Relaxed structures from a DFT study of Hf(CH3O)(MeCp)2(NH2) adsorbed on Hf/N-terminated HfN(100)

They can include metastable forms and reference structures, such as a clean host or a free molecule. Learned potentials proposed many of the starting structures, and made any amorphous part.

A slab (C13H19Hf61N61O), relaxed in rev-vdW-DF2 with the first 60 atoms held:
155
Lattice="13.205 0 0 -6.2141 11.6514 0 0 0 27.5" pbc="T T F"
N 0.01 0 6
Hf 8.166 0.388 6
N 3.117 0.777 6
Hf 11.273 1.165 6
N 6.224 1.554 6
Hf 1.175 1.942 6
N 9.331 2.33 6
Hf 4.282 2.719 6
N -0.767 3.107 6
Hf 7.389 3.495 6
N 2.34 3.884 6
Hf 10.496 4.272 6
N 5.447 4.661 6
Hf 0.398 5.049 6
N 8.554 5.437 6
Hf 3.505 5.826 6
N -1.544 6.214 6
Hf 6.613 6.603 6
N 1.563 6.991 6
Hf -3.485 7.379 6
N 4.671 7.768 6
Hf -0.378 8.156 6
N 7.778 8.544 6
Hf 2.729 8.933 6
N -2.32 9.321 6
Hf 5.836 9.71 6
N 0.787 10.098 6
Hf -4.262 10.486 6
N 3.894 10.875 6
Hf -1.155 11.263 6
Hf 0.01 0 8.265
N 8.166 0.388 8.265
Hf 3.117 0.777 8.265
N 11.273 1.165 8.265
Hf 6.224 1.554 8.265
N 1.175 1.942 8.265
Hf 9.331 2.33 8.265
N 4.282 2.719 8.265
Hf -0.767 3.107 8.265
N 7.389 3.495 8.265
Hf 2.34 3.884 8.265
N 10.496 4.272 8.265
Hf 5.447 4.661 8.265
N 0.398 5.049 8.265
Hf 8.554 5.437 8.265
N 3.505 5.826 8.265
Hf -1.544 6.214 8.265
N 6.613 6.603 8.265
Hf 1.563 6.991 8.265
N -3.485 7.379 8.265
Hf 4.671 7.768 8.265
N -0.378 8.156 8.265
Hf 7.778 8.544 8.265
N 2.729 8.933 8.265
Hf -2.32 9.321 8.265
N 5.836 9.71 8.265
Hf 0.787 10.098 8.265
N -4.262 10.486 8.265
Hf 3.894 10.875 8.265
N -1.155 11.263 8.265
Hf 8.176 0.405 10.535
Hf 11.258 1.174 10.533
Hf 1.18 1.938 10.528
Hf 4.284 2.723 10.535
Hf 7.409 3.502 10.546
Hf 10.472 4.264 10.543
N 5.454 4.66 10.55
Hf 0.4 5.051 10.527
Hf 3.506 5.825 10.534
Hf 6.624 6.59 10.535
Hf -3.494 7.365 10.537
Hf -0.378 8.159 10.529
Hf 2.726 8.935 10.528
Hf 5.836 9.71 10.531
Hf -4.26 10.484 10.53
Hf -1.157 11.26 10.529
N 0.004 0.004 10.579
N 3.12 0.776 10.568
N 6.227 1.558 10.564
N 9.331 2.328 10.564
N -0.77 3.108 10.56
N 2.339 3.884 10.565
N 8.554 5.438 10.586
N -1.548 6.21 10.564
N 1.564 6.993 10.569
N 4.676 7.765 10.569
N 7.777 8.541 10.562
N -2.323 9.312 10.572
N 0.79 10.108 10.578
N 3.894 10.877 10.573
Hf 3.114 0.774 12.724
Hf 6.215 1.549 12.706
Hf -0.756 3.109 12.7
Hf 2.337 3.884 12.717
Hf 5.438 4.658 12.715
Hf -1.532 6.218 12.708
Hf 1.565 6.993 12.723
Hf 4.662 7.774 12.715
Hf 7.777 8.549 12.712
Hf -2.317 9.328 12.724
Hf 0.786 10.092 12.731
Hf 3.897 10.871 12.725
Hf -6.199 11.648 12.73
N 8.16 0.384 12.836
N 11.286 1.163 12.833
Hf 9.326 2.354 12.841
N 10.523 4.283 12.844
N 6.604 6.609 12.826
N -3.481 7.383 12.842
N 1.176 1.942 12.853
N 4.277 2.716 12.86
N 7.365 3.489 12.85
N 0.4 5.05 12.855
Hf 8.558 5.427 12.857
N 3.503 5.829 12.86
N -0.375 8.158 12.857
N 2.729 8.934 12.853
N 5.835 9.709 12.851
N -4.261 10.485 12.86
N -1.156 11.261 12.856
H 6.083 5.362 15.017
N 9.445 2.106 15.139
O 8.467 5.487 15.111
H 10.396 1.731 15.23
H 4.811 4.06 15.168
H 7.435 7.295 15.188
H 8.831 1.299 15.301
H -1.151 3.499 15.396
H 6.489 1.965 15.568
H -2.01 6.045 15.613
H 9.188 7.396 15.586
C 5.495 4.733 15.719
C 8.278 6.779 15.691
C -1.674 3.928 16.253
H 4.864 5.427 16.294
C 6.787 2.591 16.41
Hf 9 3.854 16.389
C -2.1 5.267 16.372
C 6.396 3.935 16.605
H 8.022 6.701 16.762
H 11.623 1.167 16.907
C 7.578 2.17 17.521
C 11.206 3.223 17.451
C -2.727 5.418 17.635
H 7.992 1.175 17.673
C 11.587 1.817 17.795
C 6.994 4.378 17.819
H -3.145 6.335 18.042
H -0.613 1.788 18.25
C 10.547 4.156 18.3
H 6.855 5.356 18.274
C 7.699 3.278 18.397
H 10.885 1.37 18.514
H 10.234 3.961 19.322
H 8.17 3.271 19.374

A slab (C13H19Hf61N61O), relaxed in rev-vdW-DF2 with the first 60 atoms held:
155
Lattice="13.205 0 0 -6.2141 11.6514 0 0 0 27.5" pbc="T T F"
N 0.01 0 6
Hf 8.166 0.388 6
N 3.117 0.777 6
Hf 11.273 1.165 6
N 6.224 1.554 6
Hf 1.175 1.942 6
N 9.331 2.33 6
Hf 4.282 2.719 6
N -0.767 3.107 6
Hf 7.389 3.495 6
N 2.34 3.884 6
Hf 10.496 4.272 6
N 5.447 4.661 6
Hf 0.398 5.049 6
N 8.554 5.437 6
Hf 3.505 5.826 6
N -1.544 6.214 6
Hf 6.613 6.603 6
N 1.563 6.991 6
Hf -3.485 7.379 6
N 4.671 7.768 6
Hf -0.378 8.156 6
N 7.778 8.544 6
Hf 2.729 8.933 6
N -2.32 9.321 6
Hf 5.836 9.71 6
N 0.787 10.098 6
Hf -4.262 10.486 6
N 3.894 10.875 6
Hf -1.155 11.263 6
Hf 0.01 0 8.265
N 8.166 0.388 8.265
Hf 3.117 0.777 8.265
N 11.273 1.165 8.265
Hf 6.224 1.554 8.265
N 1.175 1.942 8.265
Hf 9.331 2.33 8.265
N 4.282 2.719 8.265
Hf -0.767 3.107 8.265
N 7.389 3.495 8.265
Hf 2.34 3.884 8.265
N 10.496 4.272 8.265
Hf 5.447 4.661 8.265
N 0.398 5.049 8.265
Hf 8.554 5.437 8.265
N 3.505 5.826 8.265
Hf -1.544 6.214 8.265
N 6.613 6.603 8.265
Hf 1.563 6.991 8.265
N -3.485 7.379 8.265
Hf 4.671 7.768 8.265
N -0.378 8.156 8.265
Hf 7.778 8.544 8.265
N 2.729 8.933 8.265
Hf -2.32 9.321 8.265
N 5.836 9.71 8.265
Hf 0.787 10.098 8.265
N -4.262 10.486 8.265
Hf 3.894 10.875 8.265
N -1.155 11.263 8.265
Hf 8.163 0.411 10.536
Hf 11.254 1.169 10.528
Hf 1.174 1.938 10.523
Hf 4.304 2.726 10.529
Hf 10.471 4.263 10.519
Hf 0.393 5.054 10.528
Hf 3.519 5.815 10.537
Hf 6.617 6.58 10.522
Hf -3.493 7.363 10.523
Hf -0.381 8.151 10.527
Hf 2.724 8.928 10.524
Hf 5.836 9.71 10.523
Hf -4.265 10.487 10.522
Hf -1.147 11.275 10.529
N 0.001 0.003 10.566
N 3.121 0.781 10.557
N 6.231 1.565 10.574
N 9.335 2.333 10.566
N -0.776 3.108 10.566
N 2.343 3.882 10.564
N 5.45 4.663 10.581
N 8.546 5.428 10.588
N -1.552 6.205 10.568
N 1.567 6.985 10.568
N 4.676 7.762 10.565
N 7.775 8.534 10.565
N -2.322 9.321 10.572
N 0.788 10.101 10.563
N 3.887 10.876 10.57
Hf 7.392 3.496 10.67
Hf 0.007 -0.001 12.716
Hf 3.088 0.773 12.698
Hf -0.755 3.106 12.705
Hf 2.322 3.878 12.707
Hf -1.536 6.211 12.721
Hf 1.557 6.987 12.718
Hf 4.665 7.781 12.706
Hf 7.771 8.573 12.701
Hf -2.323 9.322 12.711
Hf 0.793 10.074 12.709
Hf 3.896 10.857 12.715
N 8.173 0.352 12.835
N 11.29 1.153 12.828
Hf 6.197 1.514 12.795
N 4.249 2.71 12.812
N 10.512 4.274 12.769
Hf 8.592 5.469 12.839
N 3.493 5.834 12.848
N 6.612 6.628 12.794
N -3.489 7.405 12.792
N -1.17 11.241 12.823
N 1.17 1.94 12.86
Hf 9.356 2.302 12.864
N 7.396 3.506 12.942
Hf 5.418 4.67 12.86
N 0.392 5.045 12.864
N -0.385 8.152 12.86
N 2.726 8.924 12.858
N 5.834 9.709 12.859
N -4.265 10.486 12.853
H 5.405 0.61 14.829
O 5.676 4.743 15.008
H 7.898 6.578 15.03
H -2.638 6.743 14.979
N 9.446 2.714 15.067
Hf 7.312 3.329 15.176
H 10.099 3.49 15.239
H 3.678 3.103 15.334
C 5.957 1.271 15.515
C 8.575 5.829 15.465
H 4.051 5.907 15.548
H 7.972 0.289 15.608
C -3.211 6.027 15.573
H 9.729 1.958 15.696
C 5.098 5.725 15.848
H 5.654 6.681 15.779
C 7.255 0.978 16.052
C 3.895 2.65 16.316
H 3.212 1.793 16.443
C 5.317 2.201 16.402
C 8.185 5.083 16.664
C -2.744 5.361 16.72
H 5.105 5.398 16.902
H -1.703 5.311 17.041
H 3.657 3.384 17.098
C 7.439 1.771 17.199
H 7.219 5.213 17.156
C 6.247 2.525 17.413
C 9.367 4.822 17.417
H 8.336 1.816 17.809
H 6.068 3.217 18.233
H 9.919 3.149 18.685
C 9.439 4.141 18.748
H 8.44 3.999 19.186
H 10.037 4.731 19.46

A slab (C13H19Hf61N61O), relaxed in rev-vdW-DF2 with the first 60 atoms held:
155
Lattice="13.205 0 0 -6.2141 11.6514 0 0 0 27.5" pbc="T T F"
N 0.01 0 6
Hf 8.166 0.388 6
N 3.117 0.777 6
Hf 11.273 1.165 6
N 6.224 1.554 6
Hf 1.175 1.942 6
N 9.331 2.33 6
Hf 4.282 2.719 6
N -0.767 3.107 6
Hf 7.389 3.495 6
N 2.34 3.884 6
Hf 10.496 4.272 6
N 5.447 4.661 6
Hf 0.398 5.049 6
N 8.554 5.437 6
Hf 3.505 5.826 6
N -1.544 6.214 6
Hf 6.613 6.603 6
N 1.563 6.991 6
Hf -3.485 7.379 6
N 4.671 7.768 6
Hf -0.378 8.156 6
N 7.778 8.544 6
Hf 2.729 8.933 6
N -2.32 9.321 6
Hf 5.836 9.71 6
N 0.787 10.098 6
Hf -4.262 10.486 6
N 3.894 10.875 6
Hf -1.155 11.263 6
Hf 0.01 0 8.265
N 8.166 0.388 8.265
Hf 3.117 0.777 8.265
N 11.273 1.165 8.265
Hf 6.224 1.554 8.265
N 1.175 1.942 8.265
Hf 9.331 2.33 8.265
N 4.282 2.719 8.265
Hf -0.767 3.107 8.265
N 7.389 3.495 8.265
Hf 2.34 3.884 8.265
N 10.496 4.272 8.265
Hf 5.447 4.661 8.265
N 0.398 5.049 8.265
Hf 8.554 5.437 8.265
N 3.505 5.826 8.265
Hf -1.544 6.214 8.265
N 6.613 6.603 8.265
Hf 1.563 6.991 8.265
N -3.485 7.379 8.265
Hf 4.671 7.768 8.265
N -0.378 8.156 8.265
Hf 7.778 8.544 8.265
N 2.729 8.933 8.265
Hf -2.32 9.321 8.265
N 5.836 9.71 8.265
Hf 0.787 10.098 8.265
N -4.262 10.486 8.265
Hf 3.894 10.875 8.265
N -1.155 11.263 8.265
Hf 8.156 0.405 10.545
N 3.108 0.776 10.543
Hf 11.287 1.184 10.534
Hf 1.189 1.953 10.513
Hf 7.369 3.493 10.542
Hf 10.512 4.268 10.536
Hf 0.403 5.025 10.495
Hf 3.505 5.793 10.519
Hf 6.598 6.579 10.54
Hf -3.489 7.373 10.519
Hf -0.385 8.165 10.52
Hf 2.738 8.947 10.518
Hf 5.835 9.707 10.52
Hf -4.25 10.495 10.52
Hf -1.157 11.283 10.534
N 0.018 0.004 10.57
N 6.215 1.56 10.562
N 9.333 2.339 10.577
Hf 4.274 2.713 10.625
N -0.752 3.109 10.631
N 2.345 3.878 10.62
N 5.435 4.655 10.581
N 8.554 5.429 10.575
N -1.537 6.213 10.564
N 1.566 6.987 10.564
N 4.662 7.755 10.564
N 7.775 8.54 10.575
N -2.322 9.325 10.559
N 0.789 10.105 10.558
N 3.899 10.89 10.565
N 1.181 1.89 12.725
Hf 9.359 2.343 12.723
N 0.392 5.131 12.679
Hf 8.56 5.439 12.72
Hf -1.547 6.225 12.707
Hf 1.564 7.028 12.684
Hf 4.67 7.79 12.703
Hf 7.777 8.534 12.715
Hf -2.314 9.302 12.704
Hf 0.789 10.094 12.704
Hf 3.894 10.879 12.716
Hf 6.991 11.634 12.707
Hf 3.116 0.712 12.82
Hf 6.265 1.53 12.771
N 7.403 3.504 12.845
N 3.467 5.846 12.768
N -4.276 10.451 12.805
N -1.15 11.233 12.842
N 8.189 0.389 12.856
N 11.296 1.176 12.869
Hf -0.714 3.117 12.894
N 10.521 4.279 12.867
Hf 5.437 4.689 12.863
N 6.606 6.607 12.858
N -3.488 7.376 12.856
N -0.374 8.158 12.853
N 2.737 8.939 12.853
N 5.834 9.709 12.856
N 4.26 2.718 12.956
Hf 2.222 3.868 12.953
H 7.23 1.077 14.846
N 2.9 0.855 15.017
O 5.007 4.666 14.985
H -0.198 5.739 14.968
C 0.532 3.639 15.078
Hf 4.216 2.636 15.224
H 2.267 5.065 15.211
H 1.931 1.09 15.272
C 2.059 3.977 15.28
C 6.456 1.472 15.522
H 4.225 6.521 15.509
H 3.144 0.026 15.563
H -1.403 4.576 15.62
C -0.326 4.826 15.587
C 5.005 5.796 15.831
H 5.985 6.307 15.801
H 7.192 3.541 15.954
H -0.962 11.287 15.953
C 0.36 2.543 16.084
C 5.525 0.651 16.237
H -0.571 1.978 16.197
C 6.566 2.7 16.242
C 2.5 3.37 16.587
H -0.028 5.106 16.617
H 4.784 5.511 16.874
C 1.399 2.479 16.965
C 5.685 2.643 17.339
C 5.044 1.365 17.353
H 2.911 4.015 17.381
H 1.42 1.829 17.842
H 3.345 0.192 17.986
H 5.516 3.433 18.07
C 4.118 0.851 18.408
H 3.613 1.673 18.933
H 4.676 0.267 19.159

A slab (C13H19Hf61N61O, net moment 0.4 μB), relaxed in rev-vdW-DF2 with the first 60 atoms held:
155
Lattice="13.205 0 0 -6.2141 11.6514 0 0 0 27.5" pbc="T T F"
N 0.01 0 6
Hf 8.166 0.388 6
N 3.117 0.777 6
Hf 11.273 1.165 6
N 6.224 1.554 6
Hf 1.175 1.942 6
N 9.331 2.33 6
Hf 4.282 2.719 6
N -0.767 3.107 6
Hf 7.389 3.495 6
N 2.34 3.884 6
Hf 10.496 4.272 6
N 5.447 4.661 6
Hf 0.398 5.049 6
N 8.554 5.437 6
Hf 3.505 5.826 6
N -1.544 6.214 6
Hf 6.613 6.603 6
N 1.563 6.991 6
Hf -3.485 7.379 6
N 4.671 7.768 6
Hf -0.378 8.156 6
N 7.778 8.544 6
Hf 2.729 8.933 6
N -2.32 9.321 6
Hf 5.836 9.71 6
N 0.787 10.098 6
Hf -4.262 10.486 6
N 3.894 10.875 6
Hf -1.155 11.263 6
Hf 0.01 0 8.265
N 8.166 0.388 8.265
Hf 3.117 0.777 8.265
N 11.273 1.165 8.265
Hf 6.224 1.554 8.265
N 1.175 1.942 8.265
Hf 9.331 2.33 8.265
N 4.282 2.719 8.265
Hf -0.767 3.107 8.265
N 7.389 3.495 8.265
Hf 2.34 3.884 8.265
N 10.496 4.272 8.265
Hf 5.447 4.661 8.265
N 0.398 5.049 8.265
Hf 8.554 5.437 8.265
N 3.505 5.826 8.265
Hf -1.544 6.214 8.265
N 6.613 6.603 8.265
Hf 1.563 6.991 8.265
N -3.485 7.379 8.265
Hf 4.671 7.768 8.265
N -0.378 8.156 8.265
Hf 7.778 8.544 8.265
N 2.729 8.933 8.265
Hf -2.32 9.321 8.265
N 5.836 9.71 8.265
Hf 0.787 10.098 8.265
N -4.262 10.486 8.265
Hf 3.894 10.875 8.265
N -1.155 11.263 8.265
Hf 8.164 0.409 10.542
Hf 11.257 1.169 10.537
Hf 1.177 1.942 10.53
Hf 4.296 2.709 10.532
Hf 7.397 3.476 10.544
Hf 10.483 4.26 10.539
Hf 0.397 5.049 10.528
N 8.553 5.429 10.547
Hf 3.501 5.827 10.528
Hf 6.62 6.6 10.533
Hf -3.487 7.374 10.534
Hf -0.379 8.154 10.529
Hf 2.732 8.938 10.534
Hf 5.833 9.711 10.533
Hf -4.259 10.486 10.528
N 3.889 10.881 10.549
Hf -1.146 11.279 10.532
N 0.006 0.003 10.567
N 3.12 0.777 10.571
N 6.226 1.554 10.566
N 9.332 2.329 10.591
N -0.771 3.106 10.567
N 2.346 3.88 10.576
N 5.45 4.657 10.565
N -1.548 6.207 10.569
N 1.563 6.993 10.566
N 4.674 7.765 10.567
N 7.777 8.546 10.568
N -2.315 9.326 10.579
N 0.788 10.104 10.564
Hf 3.112 0.778 12.722
Hf -0.758 3.109 12.714
Hf 2.337 3.886 12.727
Hf 5.442 4.667 12.705
Hf 8.551 5.446 12.717
Hf -1.536 6.22 12.716
Hf 1.565 6.987 12.722
Hf 4.671 7.765 12.718
Hf 7.778 8.55 12.719
Hf -2.325 9.317 12.731
Hf 0.788 10.088 12.705
Hf 3.897 10.864 12.716
Hf -6.194 11.648 12.714
N 8.168 0.372 12.841
N 11.282 1.163 12.83
Hf 6.239 1.558 12.843
N 4.276 2.726 12.838
N 7.385 3.51 12.842
N 10.505 4.275 12.837
N -1.156 11.254 12.835
N 1.176 1.941 12.854
Hf 9.323 2.327 12.861
N 0.398 5.05 12.859
N 3.505 5.825 12.853
N 6.61 6.605 12.856
N -3.483 7.382 12.859
N -0.378 8.155 12.854
N 2.729 8.927 12.86
N 5.84 9.71 12.858
N -4.261 10.487 12.852
H 10.393 0.108 14.97
H 9.193 4.801 14.954
N 6.069 1.533 15.14
O 9.359 2.314 15.138
H 7.855 6.039 15.112
H 11.433 2.064 15.242
H 3.724 10 15.156
H 5.653 0.609 15.304
H 5.294 2.188 15.296
H 1.06 10.517 15.541
H 10.848 3.718 15.614
C 10.623 2.643 15.727
H 5.815 4.404 15.735
C 8.577 5.403 15.657
C 3.966 10.94 15.688
H 9.277 6.08 16.172
H 4.906 10.763 16.233
C 1.477 11.028 16.411
Hf 7.752 1.911 16.541
C 6.497 4.133 16.543
C 7.853 4.52 16.621
C 2.847 11.31 16.607
H 10.633 2.399 16.803
C 0.74 11.466 17.553
C 6.156 3.377 17.704
H -0.328 11.338 17.716
C 8.386 3.968 17.821
C 9.184 0.322 17.86
H 5.172 2.985 17.948
H 9.395 4.127 18.197
H 10.12 0.63 18.323
C 7.887 0.393 18.456
C 7.331 3.289 18.505
H 7.669 0.738 19.46
H 7.395 2.87 19.503
